1. chalcopyrite CdGeAs₂ (I-42d, tetragonal): revPBE elastic stiffness constant C33 66.7 GPa, elastic stiffness constant C44 35.3 GPa, elastic stiffness constant C66 33.1 GPa [experiment: C33 86.6 GPa (single crystal), C44 42.1 GPa (chalcopyrite, single crystal, 290 K, ultrasonic wave velocity), C66 40.8 GPa (tetragonal, single crystal, 298 K)]
2. TaFe2 (P63/mmc): AM05 V/N 12.3 Å³/atom